rhombohedral ordered Cs$_{1.5}$K$_{1.5}$Sb [R-3m, No. 166] was studied in SG4, where its lowest optical-branch frequency at the BZ center (negative for an imaginary mode) equals -59.11 cm-1.

Within PET-OMat-S (machine-learned potential), orthorhombic ordered SrMn$_2$Sn$_{0.5}$Si$_{1.5}$ [Amm2, No. 38] is found to have a lowest optical-branch frequency at the BZ center (negative for an imaginary mode) of 83.29 cm-1.

Within HSE06+D3, orthorhombic SnH$_3$Br [Cmc2$_1$, No. 36] is found to have a lowest optical-branch frequency at the BZ center (negative for an imaginary mode) of 28.55 cm-1.

RbKZnS [F-43m] was studied in AM05+U, where its lowest optical-branch frequency at the BZ center (negative for an imaginary mode) equals 55.29 cm-1.

Within PET-MAD-S 1.6 (machine-learned potential), orthorhombic AgPb$_2$GaS$_4$ [Pmn2$_1$, No. 31] is found to have a lowest optical-branch frequency at the BZ center (negative for an imaginary mode) of 18.98 cm-1.

monoclinic PdNi$_6$ [C2/m, No. 12] was studied in PET-OMat-S (machine-learned potential), where its lowest optical-branch frequency at the BZ center (negative for an imaginary mode) equals 113.0 cm-1.

Within PBEsol, rhombohedral SrGeCl$_6$ [R-3m, No. 166] is found to have a lowest optical-branch frequency at the BZ center (negative for an imaginary mode) of -28.37 cm-1.

Within SevenNet-l3i5 (machine-learned potential), tetragonal Fe$_4$N$_3$ [I4/mmm, No. 139] is found to have a lowest optical-branch frequency at the BZ center (negative for an imaginary mode) of -108.7 cm-1.

Within PET-OMat-S (machine-learned potential), rhombohedral Na$_2$ZnSnCl$_6$ [R3, No. 146] is found to have a lowest optical-branch frequency at the BZ center (negative for an imaginary mode) of 40.43 cm-1.

monoclinic ordered TiV$_2$Mo$_{0.5}$W$_{0.5}$Ge$_2$ [Cm, No. 8] was studied in MACE-MPA-0 (machine-learned potential), where its lowest optical-branch frequency at the BZ center (negative for an imaginary mode) equals 46.01 cm-1.

Within PET-OMat-S (machine-learned potential), Ag5Ni3 [Amm2] is found to have a lowest optical-branch frequency at the BZ center (negative for an imaginary mode) of 73.56 cm-1.

monoclinic CuNCO [Cm, No. 8] was studied in rVV10, where its lowest optical-branch frequency at the BZ center (negative for an imaginary mode) equals 40.47 cm-1.

Within PET-OMat-S (machine-learned potential), tetragonal LaScRh$_2$Te$_2$ [P-4m2, No. 115] is found to have a lowest optical-branch frequency at the BZ center (negative for an imaginary mode) of 70.92 cm-1.

LuAgCuAl [F-43m] was studied in PBEsol, where its lowest optical-branch frequency at the BZ center (negative for an imaginary mode) equals 104.8 cm-1.

Within PBEsol, V3MoC4 [I4/mmm] is found to have a lowest optical-branch frequency at the BZ center (negative for an imaginary mode) of 216.3 cm-1.

monoclinic Rh$_4$NiAgAl$_6$ [C2/m, No. 12] was studied in PBEsol, where its lowest optical-branch frequency at the BZ center (negative for an imaginary mode) equals 66.24 cm-1.

Within r2SCAN+D3(BJ), C4H5BrClN3 [P-1] (at 1.5 GPa) is found to have a lowest optical-branch frequency at the BZ center (negative for an imaginary mode) of 57.93 cm-1.

Within PET-OMat-S (machine-learned potential), tetragonal ordered In$_{0.5}$Ga$_{0.375}$Al$_{0.125}$As [P-4m2, No. 115] is found to have a lowest optical-branch frequency at the BZ center (negative for an imaginary mode) of 33.49 cm-1.

Within PBEsol, Ti3SnO [Pm-3m] is found to have a lowest optical-branch frequency at the BZ center (negative for an imaginary mode) of 132.2 cm-1.

Within r2SCAN, orthorhombic Co$_3$NP [Cmcm, No. 63] is found to have a lowest optical-branch frequency at the BZ center (negative for an imaginary mode) of 131.1 cm-1.

Within PBEsol, cubic In$_3$S$_4$ [P-43m, No. 215] is found to have a lowest optical-branch frequency at the BZ center (negative for an imaginary mode) of 58.96 cm-1.

tetragonal LuAgSe$_2$ [P-42$_1$m, No. 113] was studied in PBEsol, where its lowest optical-branch frequency at the BZ center (negative for an imaginary mode) equals 43.81 cm-1.

BePb3S4 [I-42m] was studied in PBEsol, where its lowest optical-branch frequency at the BZ center (negative for an imaginary mode) equals -55.87 cm-1.

Within LDA, cubic AgNiSn [F-43m, No. 216] is found to have a lowest optical-branch frequency at the BZ center (negative for an imaginary mode) of 148.1 cm-1.